Computed values

Y2In2Se3S3 in P1
functional: DFT-PBEsol
heat of formation: -1.2 eV/atom

SiCO4 in P1
functional: DFT (LDA)
remark: doubtful: it includes the strain energy of another functional's geometry
heat of formation: -2.1 eV/atom

Cs2NaLi3F6 in C2
functional: RPA@r2SCAN
heat of formation: -3.0 eV/atom

intermetallic WAl4 in I4/m
functional: DFT-HSE06
heat of formation: -0.1 eV/atom

LaSc2Cu in P4mm
functional: DFT-PBEsol
heat of formation: 0.0 eV/atom

Rh2Sb in P63/mmc
functional: mBEEF
remark: doubtful: it includes the strain energy of another functional's geometry
heat of formation: -0.2 eV/atom

strontium oxide Sr4O3 in P-43m
functional: MACE-MPA-0+D3(BJ) (machine-learned potential)
heat of formation: -2.3 eV/atom

intermetallic NiAg3 in Pmmm
functional: DFT (LDA)
heat of formation: 0.2 eV/atom

cesium cadmium bromide Cs2CdBr in Cmcm
functional: DFT-r2SCAN
heat of formation: -1.1 eV/atom

Li2GeMoN4 in I-4
functional: DFT-PBEsol
remark: doubtful: two programs disagree under PBEsol
heat of formation: -0.5 eV/atom

NbW2Si6 in C222
functional: N12
heat of formation: -0.6 eV/atom

Al4N3P in P3m1
functional: MACE-MPA-0 (machine-learned potential)
heat of formation: -1.1 eV/atom

HgLi2SiSe4 in I-4
functional: PET-MAD-S 1.6 (machine-learned potential)
heat of formation: -0.8 eV/atom

magnesium niobium silicide MgNb2Si2 in P4/mbm
functional: DFT-r2SCAN
heat of formation: -0.5 eV/atom

gallium aluminum antimonide GaAl4Sb5 in I-4m2
functional: DFT-r2SCAN
heat of formation: -0.2 eV/atom

Sc3AgAs2Se2 in P-4m2
functional: WC
heat of formation: -0.9 eV/atom